## Pt(111) with a quarter monolayer of O adsorbed at fcc hollows in a (2×2) pattern, surface Pt atom (bonded to 9 Pt, and to Cl of the adsorbate; 1.2 Å below the adsorbate-free surface's top heavy atom) beside reacted SiMe3Cl (split into C3H9Si (on O) and Cl (on Pt)), coverage 0.94 per nm²
RPBE ΔSCF on r2SCAN+rVV10 geometries results
remark: its lab check passed, but had no case like this; other products may be lower
Pt 4f7/2 core-level binding energy (CLBE, Fermi-level reference, aligned to one measured peak): 71.20 eV
Pt 4f7/2 BE shift from the substrate signal: 0.14 eV